Computed values

According to PBEsol, monoclinic ordered Cd0.2Zn0.8Se0.6Te0.4 (Cm) (+1.6% biaxial strain in the (001) plane, other dimensions held) (remark: doubtful) has a directionally averaged hole effective mass (harmonic mean) of 0.180 m₀.

At the r²SCAN+D3(BJ) level, W3MoS8 (Imm2) (at 8 GPa) shows a directionally averaged hole effective mass (harmonic mean) of 0.502 m₀.

At the LDA level, CB4Cl6O (R3m) (at 0.5 GPa) (remark: doubtful) shows a directionally averaged hole effective mass (harmonic mean) of 6.022 m₀.

According to HSE06+D3(BJ), C6H14N4O4Te2 (P-1) (remark: doubtful) has a directionally averaged hole effective mass (harmonic mean) of 1.438 m₀.